Within DFT-r2SCAN, MgHf2CoIr2Al2 (P-4m2) is found to have a sizes of spin moments (with spin-orbit coupling, Co) of 1.58 μB.

K2MnW3O12 (R-3m) was studied in r2SCAN+U, where its sizes of spin moments (with spin-orbit coupling, Mn) equals 2.52 μB and its net spin moment (with spin-orbit coupling) equals 3.00 μB per formula unit.

WCrAsO (P4/nmm) was studied in DFT-r2SCAN, where its sizes of spin moments (with spin-orbit coupling, Cr) equals 2.66 μB.

Ta2VSe2S4 (Cm) was studied in r2SCAN+rVV10, where its sizes of spin moments (with spin-orbit coupling, V) equals 1.45 μB.

Tl2PbCu(NO2)6 (Fmmm) was studied in DFT-r2SCAN, where its sizes of spin moments (with spin-orbit coupling, Cu) equals 0.54 μB and its net spin moment (with spin-orbit coupling) equals 1.00 μB per formula unit.

Gd2Te4SO14 (P-1) was studied in DFT-r2SCAN, where its sizes of spin moments (with spin-orbit coupling, Gd) equals 6.83 μB.

Within r2SCAN+U, LiUCl4 (I41/a) is found to have a sizes of spin moments (with spin-orbit coupling, U) of 2.65 μB and a net spin moment (with spin-orbit coupling) of 2.90 μB per formula unit.

Within DFT-r2SCAN, AuSO4 (C2/c) is found to have a sizes of spin moments (with spin-orbit coupling, Au) of 0.51 μB.

Within DFT-r2SCAN, Ni5Pt7 (Pmmm) is found to have a sizes of spin moments (with spin-orbit coupling, Pt) of 0.24 μB and a net spin moment (with spin-orbit coupling) of 6.15 μB per formula unit.

Within r2SCAN+rVV10, TlPbSnBr6 (P-31c) is found to have a sizes of spin moments (with spin-orbit coupling, Sn) of 0.22 μB.

Within r2SCAN+U, Rb3Li2UCl9 (P-3m1) is found to have a sizes of spin moments (with spin-orbit coupling, U) of 1.77 μB and a net spin moment (with spin-orbit coupling) of 1.90 μB per formula unit.

Within DFT-r2SCAN, UNpIr6 (P4/mmm) is found to have a sizes of spin moments (with spin-orbit coupling, Np) of 2.43 μB.

PdAlIrO6 (P-31c) was studied in DFT-r2SCAN, where its sizes of spin moments (with spin-orbit coupling, Ir) equals 0.57 μB, its sizes of spin moments (with spin-orbit coupling, O) equals 0.12 μB and its net spin moment (with spin-orbit coupling) equals 1.58 μB per formula unit.

Within DFT-r2SCAN, Ca2MnWN4 (Pmn2_1) is found to have a sizes of spin moments (with spin-orbit coupling, Mn) of 3.77 μB.

Within DFT-r2SCAN, Mn2FeIr (I-4m2) is found to have a sizes of spin moments (with spin-orbit coupling, Mn) of 3.60 μB, a sizes of spin moments (with spin-orbit coupling, Fe) of 3.05 μB, a sizes of spin moments (with spin-orbit coupling, Ir) of 0.27 μB and a net spin moment (with spin-orbit coupling) of 3.19 μB per formula unit.

Within r2SCAN+U+rVV10, HgMn5Cl12 (C2/m) is found to have a sizes of spin moments (with spin-orbit coupling, Mn) of 4.51 μB and a net spin moment (with spin-orbit coupling) of 5.00 μB per formula unit.

Within DFT-r2SCAN, Ag2Sc2NpS6 (C2/m) is found to have a sizes of spin moments (with spin-orbit coupling, Np) of 2.76 μB.

Within DFT-r2SCAN, LiUAsO (P4/nmm) is found to have a sizes of spin moments (with spin-orbit coupling, U) of 1.62 μB and a net spin moment (with spin-orbit coupling) of 1.86 μB per formula unit.

Within DFT-r2SCAN, Li3NpTi2S6 (P-1) is found to have a sizes of spin moments (with spin-orbit coupling, Np) of 3.21 μB, a sizes of spin moments (with spin-orbit coupling, Ti) of 0.89 μB and a net spin moment (with spin-orbit coupling) of 5.87 μB per formula unit.

TiTa2Te4 (C2/m) was studied in DFT-r2SCAN, where its sizes of spin moments (with spin-orbit coupling, Ti) equals 1.22 μB.

InCrWO6 (P-31c) was studied in r2SCAN+U, where its sizes of spin moments (with spin-orbit coupling, Cr) equals 2.41 μB.

Na3CrPu2Se6 (C2/m) was studied in DFT-r2SCAN, where its sizes of spin moments (with spin-orbit coupling, Cr) equals 3.13 μB, its sizes of spin moments (with spin-orbit coupling, Pu) equals 4.63 μB and its net spin moment (with spin-orbit coupling) equals 12.72 μB per formula unit.

RbTl2ReF8 (P2/m) was studied in DFT-r2SCAN, where its sizes of spin moments (with spin-orbit coupling, Re) equals 0.87 μB.

Within r2SCAN+rVV10, Rb4U3Se10 (I4/mmm) is found to have a sizes of spin moments (with spin-orbit coupling, U) of 1.14 μB.

TiVWMn (F-43m) was studied in DFT-r2SCAN, where its sizes of spin moments (with spin-orbit coupling, V) equals 1.18 μB, its sizes of spin moments (with spin-orbit coupling, W) equals 0.35 μB, its sizes of spin moments (with spin-orbit coupling, Mn) equals 1.01 μB and its net spin moment (with spin-orbit coupling) equals 1.76 μB per formula unit.

Within DFT-r2SCAN, TaCoNiPt (Pmmm) is found to have a sizes of spin moments (with spin-orbit coupling, Co) of 0.85 μB.

Within DFT-r2SCAN, Ba2CuPuO6 (I4/m) is found to have a sizes of spin moments (with spin-orbit coupling, Cu) of 0.60 μB and a sizes of spin moments (with spin-orbit coupling, Pu) of 0.19 μB.

AcPtGeO6 (P312) was studied in DFT-r2SCAN, where its sizes of spin moments (with spin-orbit coupling, Pt) equals 0.28 μB and its net spin moment (with spin-orbit coupling) equals 0.88 μB per formula unit.

Gd2AuGe (Amm2) was studied in DFT-r2SCAN, where its sizes of spin moments (with spin-orbit coupling, Gd) equals 7.10 μB and its net spin moment (with spin-orbit coupling) equals 14.61 μB per formula unit.

TlMnFeS3 (P-1) was studied in DFT-r2SCAN, where its sizes of spin moments (with spin-orbit coupling, Mn) equals 3.90 μB and its sizes of spin moments (with spin-orbit coupling, Fe) equals 3.24 μB.

Ta2VTe4 (C2/m) was studied in DFT-r2SCAN, where its sizes of spin moments (with spin-orbit coupling, V) equals 2.36 μB.

Within r2SCAN+U+rVV10, Hg3MoTe2F6 (C2/m) is found to have a sizes of spin moments (with spin-orbit coupling, Mo) of 1.09 μB and a net spin moment (with spin-orbit coupling) of 2.00 μB per formula unit.